formula, case, theory, remark, electron conductivity effective mass [mₑ], unscreened plasma frequency [eV]
crystalline InGaZnO₄ (R3m) containing 4.9×10²⁰ cm⁻³ of substitutional Nb on 4% of the Ga positions, "ordered uncharged dopants of point symmetry m, crystal with separate gallium and zinc layers, r2SCAN-optimized lattice of the undoped material, spin-orbit effects ignored", LAK on r2SCAN geometries, the same calculation in HSE06 missed its lab check, 0.426, 1.78
"ZnO (hexagonal, P63mc) with 6.25% As occupancy on the Zn site (2.6×10²¹ cm⁻³)", "neutral dopants in periodic images, cell of undoped host at r2SCAN, C_s, no SOC", TASK on r2SCAN geometries, "the same calculation in HSE06 missed its lab check; the mass is rough, as the band is strongly mixed", 0.697, 2.29
InGaZnO4 (R3m) with Ta on 4% of the In sites (4.9×10²⁰ cm⁻³), "crystal with Ga and Zn in separate layers, periodic array of neutral dopants, at the undoped r2SCAN lattice, no spin-orbit coupling", TASK on r2SCAN geometries, "the same calculation in HSE06 missed its lab check; the mass is rough, as the band is strongly mixed", 0.608, 1.49
InSb (F-43m) with Sn on 6.25% of the In sites (9.0×10²⁰ cm⁻³), "periodic array of neutral dopants, at the undoped r2SCAN+rVV10 lattice, no spin-orbit coupling", TASK on r2SCAN geometries, "the same calculation in HSE06 missed its lab check; the mass is rough, as the band is strongly mixed; the sampled k-points may miss some valleys", 0.220, 2.38
cubic BN (F-43m) with Ge on 6.25% of the B sites (5.3×10²¹ cm⁻³), "periodic array of neutral dopants, at the undoped r2SCAN lattice, no spin-orbit coupling", HSE06 on r2SCAN geometries, this method missed its lab check, 0.452, 4.03
diamond (space group Fd-3m) doped with 1.56 at.% substitutional arsenic on carbon sites (2.8×10²¹ atoms/cm³), "periodically doped with neutral impurities, r2SCAN cell parameters from before doping, excluding SOC", HSE06 on r2SCAN geometries, this method missed its lab check, 0.451, 2.91
anatase TiO₂ (I41/amd) with a 3.12% H fraction on the O sublattice (1.8×10²¹ cm⁻³), "periodically doped with neutral impurities, r2SCAN cell parameters from before doping, excluding SOC", HSE06 on r2SCAN geometries, this method missed its lab check, 1.07, 1.53
ZnTe (F-43m) with Br replacing 3.12% of the Te atoms (5.6×10²⁰ cm⁻³), "neutral dopants in a periodic supercell, lattice constants fixed at the undoped r2SCAN+rVV10 values, without SOC", LAK on r2SCAN geometries, the same calculation in HSE06 missed its lab check; the sampled k-points may miss some valleys, 0.255, 1.73